First-principles data

rev-vdW-DF2 on r2SCAN+rVV10 geometries run on methylated silica glass (SiCOH) with three Si atoms per methyl group (simulation cell Si30C10O55H30), reaction Si-O + HCl → Si-Cl + H-O of one molecule with one Si-O bond, one typical bond, r = 1.62 Å, θ(Si–O–Si) = 132°, nearest neighbors of attacked Si: 4 O, of leaving O: 2 Si (remark: the same calculation in r2SCAN+rVV10 missed its lab check on reaction energies; the glass is a bond-switching model) finished: reaction energy (from the free gas and the empty glass, negative if favourable) = 0.61 eV
scalar-relativistic LDA run on Kr–Nb pair (neutral atoms, isolated), state: lowest found, energy reference: free atoms (remark: not checked against measurements) finished: interaction energy (2.2 Å apart) = 0.728 eV, interaction energy (2.4 Å apart) = -0.057 eV, interaction energy (2.6 Å apart) = -0.288 eV, interaction energy (2.8 Å apart) = -0.302 eV